Ag2Cu5 in I4/mmm, No. 139
functional: HSE06
density of states within about 0.2 eV of the Fermi level: 0.234 states/eV per atom

TaAg3 in Fm-3m, No. 225
functional: HSE06
elastic constant C13: 142.4 GPa
elastic constant C33: 151.4 GPa
elastic constant C44: 99.79 GPa
Poisson's ratio (Hill average): 0.385